Computed values

r2SCAN meta-GGA gives PdNi2Sn4 (space group C2/m, no. 12) a volume of 19 Å³ per atom. optPBE-vdW gives TaNb3S8 (space group R3m, no. 160) a volume of 20 Å³ per atom. DFT (PBEsol) gives Zr4NS (space group I41md) a volume of 18 Å³ per atom. DFT (PBEsol) gives ThPbI5Br (space group Cc, no. 9) a volume of 43 Å³ per atom.